Computed values

Q: What does r²SCAN+rVV10 give for PSbSnSr2 (P2_1/m, #11)?
A: The shear modulus G is 14.6 GPa, the elastic modulus is 38.6 GPa, the negative ratio of transverse to axial strain is 0.32, the crystal density is 4.48 g cm⁻³, the inverse volume compressibility is 35.6 GPa and the universal anisotropy factor AU is 1.2.

Task: estimate the r2SCAN result for Ir3NiSi2 (P-4m2, #115).
Answer: shear modulus G 80.0 GPa, elastic modulus 217 GPa, negative ratio of transverse to axial strain 0.35, crystal density 13.5 g cm⁻³, inverse volume compressibility 249 GPa and universal anisotropy factor AU 1.2